1. NaCaP (space group F-43m): RPA@r2SCAN E_f -1.0 eV per atom